Crystal & Case & Functional & Remark & Removal energy of the most easily removed site found, with surface species providing any ligands [eV] \\
\hline
dimer-reconstructed Ge(100)-(2×1) surface, each dimer atom capped by one H, after uptake of 4.7 HCl nm⁻² & removal of one surface atom as GeCl2(g), lateral cell area of 1.28 nm² & r²SCAN+rVV10 & not checked against measurements; a rebuilt layer, which a real surface needn't reach; an upper bound & 1.07 \\
initially bare Si(111)-(2×2) adatom–rest-atom surface after adsorption of 7.8 HCl per nm² & removal of one surface atom as SiCl4(g), lateral cell area of 1.53 nm² & RPBE//r²SCAN+rVV10 & not checked against measurements; a rebuilt layer, which a real surface needn't reach; an upper bound & 0.05 \\
fluorinated anatase TiO2(101), with 5.2 terminal F and 5.2 bridging F per nm², after adsorbing 5.2 HF per nm² & removal of one surface atom as H2O(g), lateral cell area of 1.16 nm² & rev-vdW-DF2//r²SCAN+rVV10 & not checked against measurements; a rebuilt layer, which a real surface needn't reach; an upper bound & 2.42 \\
SrO-terminated tetragonal SrTiO$_{3}$(001), initially clean, with 9.9 HBr nm⁻² adsorbed & removal of one surface atom as H2O(g), lateral cell area of 1.21 nm² & HSE06//r²SCAN+rVV10 & not checked against measurements; a lower structure may exist; a rebuilt layer, which a real surface needn't reach; an upper bound & 1.45 \\
(100) surface of Si$_{0.5}$Ge$_{0.5}$, reconstructed p(2×2) with buckled dimers and initially bare, after adsorbing 9.8 Cl per square nanometre & removal of one surface atom as GeCl4(g), lateral cell area of 1.23 nm² & r²SCAN+rVV10 & not checked against measurements; a rebuilt layer, which a real surface needn't reach; an upper bound; one random arrangement of the alloy & 3.18 \\
initially bare Rh(111), after adsorbing 12.1 Cl per nm² & removal of one surface atom as RhCl2(g), 0.75 nm² cell & rev-vdW-DF2//r²SCAN+rVV10 & not checked against measurements; a rebuilt layer, which a real surface needn't reach; an upper bound; r2SCAN+rVV10's magnetism here may be an artefact & 2.72 \\
α-quartz SiO2(10-10) with 7.6 vicinal silanols per nm², after adsorbing 4.6 HF per nm² & removal of one surface atom as SiF4(g), lateral cell area of 1.31 nm² & rev-vdW-DF2//r²SCAN+rVV10 & not checked against measurements; an upper bound & 2.77 \\
GaN(10$\bar{1}$0) with one fluorine (F) on each top Ga and one H on each top N, in which 3.0 N per nm² are replaced by 3 F each & removal of one surface atom as GaF3(g), lateral cell area of 0.99 nm² & RPBE//r²SCAN+rVV10 & not checked against measurements; a rebuilt layer, which a real surface needn't reach; an upper bound & 0.72 \\
diamond (100) surface, initially bare with (2×1) symmetric dimers, with 11.9 × 10¹⁴ Cl atoms/cm² adsorbed & removal of one surface atom as CCl2(g), lateral cell area of 1.01 nm² & RPBE//r²SCAN+rVV10 & not checked against measurements; an upper bound; r2SCAN+rVV10's magnetism here may be an artefact & 2.74 \\
4H-SiC(000-1), with one H on each top C atom, after replacing 6.1 H per nm² by F & removal of one surface atom as SiF(g), 0.98 nm² cell & rev-vdW-DF2//r²SCAN+rVV10 & not checked against measurements; a rebuilt layer, which a real surface needn't reach; an upper bound; on the hexagonally stacked one of this polytype's two terraces & 8.69 \\